Task: estimate the vdW-DF-cx result for WMo (Cmmm) (-1% biaxial strain in the (100) plane) (remark: doubtful: it includes the strain energy of another functional's geometry).
Answer: energy difference ΔE with respect to the unstrained lattice 6.301 meV/atom

Q: What does PET-MAD-S 1.6 (machine-learned potential) give for the hafnium zirconium oxide Hf<sub>3</sub>ZrO<sub>8</sub> (Pmm2, No. 25) (-1.6% (100) biaxial strain)?
A: The energy difference ΔE with respect to the unstrained lattice is 5.696 meV/atom and the average in-plane stress (tensile positive) is -5.324 GPa.

Q: What does PET-MAD-S 1.6 (machine-learned potential) give for fcc elemental tin (ε_[111] = -2.4%, uniaxial)?
A: The energy difference ΔE with respect to the unstrained lattice is 1.627 meV/atom and the uniaxial stress σ (positive in tension) is -0.719 GPa.

Q: What does PBEsol+D3 give for a sheet of sodium tetrachlorobismuthate (isotropic in-plane strain of +2%)?
A: The energy difference ΔE with respect to the unstrained lattice is 1.224 meV/atom and the avg. in-plane σ<sub>2D</sub> (tension > 0) is 0.351 N/m.

Q: What does DFT (PBE) give for CsKH<sub>6</sub>SnO<sub>6</sub> (R3, No. 146) (+1% (0001) biaxial strain)?
A: The energy difference ΔE with respect to the unstrained lattice is 0.027 meV/atom and the average in-plane stress (tensile positive) is 0.133 GPa.

Q: What does DFT (PBEsol) give for the magnesium cadmium zinc oxide Mg<sub>2</sub>CdZnO<sub>4</sub> (P4/mmm, No. 123) (-3% (001) biaxial strain)?
A: The energy difference ΔE with respect to the unstrained lattice is 18.99 meV/atom and the average in-plane stress (tensile positive) is -9.871 GPa.

Q: What does PET-OMAD-S (machine-learned potential) give for SiGe (P3m1, No. 156) (+0.75% [1-100]/[0001] shear strain)?
A: The energy difference ΔE with respect to the unstrained lattice is 0.163 meV/atom and the shearing stress is 0.315 GPa.

Task: estimate the PET-OMAD-S (machine-learned potential) result for Zn<sub>2</sub>SSe (Pmn2<sub>1</sub>, No. 31) (under biaxial strain of +1.6% in the (010) plane, other dimensions fixed).
Answer: energy difference ΔE with respect to the unstrained lattice 5.142 meV/atom and average in-plane stress (tensile positive) 2.397 GPa

Task: estimate the DFT (PBE) result for scheelite lanthanum orthoniobate (under biaxial strain of +2% in the (001) plane, other dimensions fixed).
Answer: energy difference ΔE with respect to the unstrained lattice 8.998 meV/atom and average in-plane stress (tensile positive) 5.098 GPa

Task: estimate the rigid-ion Morse (force field) result for tetragonal CaTiO3 (I4/mcm) (+2.25% uniaxial strain along [100], other dimensions held).
Answer: energy difference ΔE with respect to the unstrained lattice 5.171 meV/atom and uniaxial stress σ (positive in tension) 6.375 GPa

Q: What does SevenNet-l3i5 (machine-learned potential) give for potassium hexabromoselenate(IV) (Fm-3m, No. 225) (+1.5% (001) biaxial strain)?
A: The energy difference ΔE with respect to the unstrained lattice is 0.569 meV/atom and the average in-plane stress (tensile positive) is 0.172 GPa.

Q: What does MEAM (force field) give for the Pd-Ni compound PdNi (P-6m2, No. 187) (under biaxial strain of +2.25% in the (10-10) plane, other dimensions fixed)?
A: The energy difference ΔE with respect to the unstrained lattice is 15.87 meV/atom and the average in-plane stress (tensile positive) is 8.004 GPa.

Task: estimate the DFT (PBE) result for LuSc<sub>3</sub>Ga<sub>2</sub>Al<sub>2</sub>O<sub>12</sub> (R3, No. 146) (+2.4% [0001] uniaxial strain, lateral dimensions fixed).
Answer: energy difference ΔE with respect to the unstrained lattice 4.199 meV/atom and uniaxial stress σ (positive in tension) 5.185 GPa

Task: estimate the PET-OMAD-S (machine-learned potential) result for the Pd-Au-Sn compound PdAuSn<sub>8</sub> (C222, No. 21) (+2% (001) biaxial strain).
Answer: energy difference ΔE with respect to the unstrained lattice 5.268 meV/atom and average in-plane stress (tensile positive) 1.691 GPa

Q: What does PET-OMat-S (machine-learned potential) give for the indium gallium oxide In<sub>3</sub>GaO<sub>6</sub> (R32, No. 155) (+0.75% (10-10) biaxial strain)?
A: The energy difference ΔE with respect to the unstrained lattice is 1.064 meV/atom and the average in-plane stress (tensile positive) is 1.798 GPa.

Task: estimate the DFT (PBEsol) result for sinoite (disilicon dinitride oxide) (-1% (100) biaxial strain).
Answer: energy difference ΔE with respect to the unstrained lattice 2.221 meV/atom and average in-plane stress (tensile positive) -2.714 GPa